Within r²SCAN, AlBa₂TeO₆ (R3̄m, No. 166) is found to have a volume per atom of 14.2 A^3/atom.
Ca2Pt3Ga5 (Ibam) was studied in r²SCAN, where its distance between the nearest platinum and gallium atoms equals 2.46 Å and its distance between the nearest calcium and gallium atoms equals 3.12 Å.